First-principles data

Compound; Space group; Case; Theory; Remark; Result
β-Si3N4(0001) with 6.0 NH2 and 6.0 NH per nm²; -; etch step (*N)2(*NH)SiBr + HF(g) + H2O(g) → (*N)2(*NH)SiF + HBr(g) + H2O(g) (HF replacing Br, with H2O as the proton's relay), 1.50 nm² cell; HSE06-D3(BJ)//r²SCAN+rVV10 with a ωB97M-V cluster correction; "r2SCAN+rVV10 missed its lab check on barriers; a higher saddle may lie on the way; the saddle covers only part of the step"; "activation barrier (from the adsorbed state) 1.64 eV; transition-state energy (relative to the separated reactants) 0.55 eV; reverse barrier (from the adsorbed products) 1.73 eV"
rhombohedral LaAlO3; R-3c; Ge on Al's site, charge +1; r²SCAN; -; "Bader charge of O (mean over 6 atoms 1.9 Å from the defect's centre) -1.46 e; Bader charge of La (mean over 8 atoms 3.3 Å from the defect's centre) 2.16 e; Bader charge of Al (mean over 3 atoms 3.8 Å from the defect's centre) 2.53 e"
zinc-blende Si₀.₅Ge₀.₅; No. 216; carbon–vacancy defect pair (C(Si)–V(Si)), an ordered alloy, charge +1, spin 1/2, about Cs symmetry, nucleus: Si with 4 Ge at 2.39 to 2.47 Å, 2.47 Å from the atom with the most spin, mean of 2 alike; r²SCAN on HSE06 geometries; sensitive to the k-mesh; net spin on the atom (in its Voronoi cell) 0.035 electrons
InGaZnO₄; No. 10; magnesium–zinc defect pair (Mg(Zn)–Zn(Ga)), Ga and Zn ordered in rows, charge 0, spin 1/2, about C1 symmetry, nucleus: O with 1 Mg at 2.00 Å and 3 In at 2.17 to 2.18 Å, 2.85 Å from the atom with the most spin; DD-PBE0 on HSE06 geometries; -; "isotropic ¹⁷O hyperfine coupling a -2.86 MHz; axial ¹⁷O hyperfine coupling b (A∥ = a + 2b) -5.08 MHz; quadrupole coupling eQVzz/h of ¹⁷O 1.84 MHz; net spin on the atom (in its Voronoi cell) 0.027 electrons"
clean Cu(111) surface; -; "reaction RuO4 → RuO4* (between the inhibitors) at a full inhibitor layer of aniline (bound by aniline → C6H6N* + ½ H2; 5.4 per nm²), less one molecule per cell,, 10 Pa gas pressure, 1.48 nm² cell"; transition-state theory on optB88-vdW//r²SCAN+rVV10; "not checked against measurements; from a constrained structure, not a true saddle; the adsorbed precursor is ionized, so this holds only at about one per cell; the top may be a constrained point on the way into the layer; with estimated vibrations"; "log10 of the net rate per site in s⁻¹, ignoring competing reactions (150 °C) -5.5; log10 of the net rate per site in s⁻¹, ignoring competing reactions (250 °C) -4.4; log10 of the net rate per site in s⁻¹, ignoring competing reactions (350 °C) -3.5"
a-HfO₂ (6.7 OH/nm²); -; "reaction HfCl4 → HfCl3* + Cl* at a full inhibitor layer of butanethiol (bound by BuSH + OH* → C4H9S* + H2O; 3.3 per nm²), less one molecule per cell,, 10 Pa gas pressure, 1.19 nm² cell"; transition-state theory on rev-vdW-DF2//r²SCAN+rVV10; "not checked against measurements; one patch of a glass that a learned potential made; with estimated vibrations"; log10 of the rate constant of the reaction from the adsorbed state in s⁻¹ (250 °C) 2.2
reaction Al(iPr-amd)I* → Al(iPr-amd)* + I* on Al-terminated θ-CuAl2(001); -; iPr-amd: N,N'-diisopropylacetamidinate; rev-vdW-DF2; this method missed its lab check; activation barrier from the adsorbed reactant 0.34 eV
(0001) surface of ruthenium carrying 4.0 F per nm² on the terrace; -; etch step *RuOF2 + *F → RuOF3(g) (the Ru is an adatom, and takes F from the terrace), surface area of 1.01 nm² per cell; r²SCAN+rVV10; other bonds change too; Bader charge of the reacting F atom at the transition state -0.63 e
reaction cod* → cyclo[CCH2CH2CHCHCH2CH2CH]* + H* on Ir(111); -; cod: 1,5-cyclooctadiene; rev-vdW-DF2; not checked against measurements; reaction energy (each species adsorbed separately) -0.43 eV
gaseous Si(OMe)3(OPh); -; name: trimethoxy(phenoxy)silane; binary-encounter-Bethe (BEB) theory on Hartree-Fock orbitals with an ωB97M-V threshold; not checked against measurements; "total electron-impact ionization cross section at 70 eV 27.6 Å²; total electron-impact ionization cross section at 100 eV 27.6 Å²; total electron-impact ionization cross section at 200 eV 22.6 Å²; total electron-impact ionization cross section at 500 eV 13.6 Å²; total electron-impact ionization cross section at 1000 eV 8.34 Å²"
gaseous AsFBr; -; name: bromofluoroarsenic; ωB97M-V without VV10//ωB97X-D3(BJ); not checked against measurements; mean static electronic polarizability 7.89 Å³
Re; P63/mmc; slip by 1/3[-12-10] on (10-10), under 3% compressive strain along the plane's normal, counting the work against that constant stress; r²SCAN; not checked against measurements; "unstable stacking fault energy (relaxed only along the normal) 1393 mJ/m²; fraction of the slip at the energy's maximum (relaxed only along the normal) 0.5; greatest restoring stress (relaxed only along the normal) 20.86 GPa"